TiIrGe (space group P-6m2) by GGA-PBEsol -> DOS within ~0.2 eV of E_F 0.650 states/eV per atom, average Fermi velocity 4.335 10⁵ m/s, shear modulus (VRH average) 84.42 GPa, modulus of elasticity (Hill average) 223.6 GPa, c11 390.6 GPa, c12 236.7 GPa
Zr2Se3Te (space group P3m1), on the lattice of Pt2Se3Te by vdW-DF-cx -> calculated bandgap energy 0.00 eV